Calculated properties

Task: estimate the r2SCAN meta-GGA result for Zn2Ga2Al3 (P-1).
Answer: number of electrons in occupied 3d states per Zn atom 9.9, occupied Zn 3d band center relative to the Fermi level -7.85 eV, number of electrons in occupied 4s states per Ga atom 1.2, occupied Ga 4s band center relative to the Fermi level -6.07 eV, number of electrons in occupied 4p states per Ga atom 2.3 and occupied Ga 4p band center relative to the Fermi level -4.08 eV